{"compound": "tetragonal calcium indium oxide(001) surface", "space_group": "P4122", "method": "r2SCAN", "surface energy σ [J/m²]": 1.2}
{"compound": "rhombohedral Pt3Te8(10-10) surface", "space_group": "R-3", "method": "r²SCAN+rVV10", "surface energy σ [J/m²]": 0.5}
{"compound": "monoclinic IrSiAsP(11-1) surface", "space_group": "P21/c", "method": "r2SCAN", "surface energy σ [J/m²]": 1.4}
{"compound": "orthorhombic YNi4Ru(010) surface", "space_group": "Cmmm", "method": "r2SCAN", "surface energy σ [J/m²]": 2.1}
{"compound": "hexagonal AlWO3(OH)3(11-20) surface", "space_group": "P63", "method": "r²SCAN+rVV10", "surface energy σ [J/m²]": 0.8}
{"compound": "orthorhombic Sc5ZrN4(001) surface", "space_group": "F222", "method": "r²SCAN+rVV10", "surface energy σ [J/m²]": 2.2}
{"compound": "monoclinic Ta2V2C3(31-1) surface", "space_group": "C2/m", "method": "r2SCAN", "surface energy σ [J/m²]": 2.1}
{"compound": "orthorhombic Ta3Co3GaSiAs(011) surface", "space_group": "C222", "system": "nonmagnetic calculation", "method": "r2SCAN", "surface energy σ [J/m²]": 2.8}
{"compound": "La2BiO2", "space_group": "P21/c", "system": "(112) surface", "method": "r2SCAN", "remark": "perhaps lowered by a distortion", "surface energy σ [J/m²]": 0.7}
{"compound": "tetragonal Be2SnSiP4(114) surface", "space_group": "I-4", "method": "r2SCAN", "remark": "may be polar", "surface energy σ [J/m²]": 1.2}
{"compound": "Lu2Sc4WN8", "space_group": "Imm2", "system": "(101) surface", "method": "r2SCAN", "surface energy σ [J/m²]": 1.2}
{"compound": "cubic Sr4Be4Ge19(411) surface", "space_group": "I-43m", "method": "r2SCAN", "remark": "may be polar", "surface energy σ [J/m²]": 1.0}
{"compound": "hexagonal CoNiP", "space_group": "P-62m", "system": "(10-10) surface, no spin", "method": "r2SCAN", "surface energy σ [J/m²]": 2.1}
{"compound": "CuAl", "space_group": "P2/m", "system": "(100) surface", "method": "r2SCAN", "surface energy σ [J/m²]": 1.1}
{"compound": "cubic InSi23(111) surface", "space_group": "Pm-3n", "method": "r2SCAN", "surface energy σ [J/m²]": 1.1}
{"compound": "tetragonal KIr4GaAl2Ge(001) surface", "space_group": "P4/nmm", "method": "r²SCAN+rVV10", "surface energy σ [J/m²]": 0.2}
{"compound": "rhombohedral InNbO3(11-20) surface", "space_group": "R3m", "method": "r2SCAN", "surface energy σ [J/m²]": 0.3}
{"compound": "cubic KBaPdTaO6(311) surface", "space_group": "F-43m", "method": "r²SCAN+rVV10", "remark": "may be polar", "surface energy σ [J/m²]": 1.6}
{"compound": "tetragonal TiMo2Au(100) surface", "space_group": "P42/mmc", "method": "r2SCAN", "surface energy σ [J/m²]": 2.5}
{"compound": "tetragonal Li2CuAlP2(101) surface", "space_group": "P-4m2", "method": "r2SCAN", "remark": "may be polar", "surface energy σ [J/m²]": 0.7}
{"compound": "orthorhombic Os2Ga5Si(201) surface", "space_group": "Cmm2", "method": "r2SCAN", "surface energy σ [J/m²]": 1.3}
{"compound": "orthorhombic BaCaPd4Si4(103) surface", "space_group": "Pmma", "method": "r2SCAN", "surface energy σ [J/m²]": 1.0}
{"compound": "hexagonal Ho3CuSiSe7(11-22) surface", "space_group": "P63", "method": "r2SCAN", "surface energy σ [J/m²]": 0.6}
{"compound": "tetragonal CdZnS2(100) surface", "space_group": "I-42d", "method": "r²SCAN+rVV10", "surface energy σ [J/m²]": 0.8}